DFT results

AlMe2Cl adsorbed on bare Si(111), with adatoms and rest atoms (2×2), coverage 0.65 per nm², intact
functional: r2SCAN+rVV10
remark: this method missed its lab check; partly dissociated, with a bond stretched by over 18%; at best metastable, as a reacted form is lower in r2SCAN+rVV10
E_ads (vs. ½ [AlMe2Cl]2): -0.82 eV

C/Rh(111), C coverage 1.8 atoms/nm², lowest-energy site
functional: BEEF-vdW on rescaled rev-vdW-DF2 geometries
remark: the same calculation in rev-vdW-DF2 missed its lab check on pure metals
E_ads = E(slab + C) − E(slab) − [E(CH4, gas) − 2 E(H2, gas)]: 1.53 eV

AlCl3 adsorbed on OH-terminated amorphous HfO2 (6.7 OH nm⁻²), molecularly adsorbed at 0.84 per nm²
functional: rev-vdW-DF2//r2SCAN+rVV10
remark: not checked against measurements; one small patch, and a learned potential made the glass; a bond of the surface opens
adsorption energy E_ads, with ½ E(Al2Cl6) as the adsorbate reference: -2.01 eV

clean GaP(001)-(2×4) with surface heterodimers, reaction As2(g) → As2* (adsorption of a growth species), 2.36 nm² surface cell
functional: r2SCAN+rVV10
remark: not checked against measurements; a bond of the slab itself opens
reaction energy for adsorption (negative if exothermic): -3.85 eV